First-principles data

* EtI adsorbed on Ru(0001), with a quarter layer of O in hcp hollows (2×2), undissociated, 0.99 molecules/nm²: r²SCAN+rVV10 net atoms-in-molecules (Bader) charge on the adsorbate 0.19 e, work function change upon adsorption -1.02 eV
* Mo(110) with adsorbed CH3C(CH)CH: rev-vdW-DF2 net QTAIM charge on the adsorbate -1.28 e, work function change upon adsorption at one adsorbate per 1.12 nm² -0.46 eV, top harmonic vibrational frequency of the adsorbed species 3019 cm-1
* RhCl2 adsorbed on Rh(211) precovered with 5.6 CO per nm², 1.07 nm² cell: rev-vdW-DF2 net QTAIM charge on the adsorbate -0.42 e, adsorption-induced work function change -0.04 eV, top harmonic vibrational frequency of the adsorbed species 216 cm-1